First-principles data

| Compound | System | Theory | Remark | Potential energy V (zero for the slab at rest with the projectile far away) [eV] |
|---|---|---|---|---|
| Si(100)-(2×1) surface with all dimers doubly occupied by Cl (one per dimer atom) | one impact of a neutral 25 eV Xe atom, normal incidence, aim point 0.1 Å from the highest-lying Si, line–atom distances 0.75 Å (Cl, 1.9 Å above top) and 0.10 Å (Si, at top), 0 K slab, at the peak of the force on the projectile | PBEsol on r²SCAN geometries | not checked against measurements; one trajectory, not a mean | 5.86 |